crystal  space group  case  functional  E_vac − E_CBM [eV]
beta-PbO2  P42/mnm  (100) surface, 10.0 Å film  N12  7.18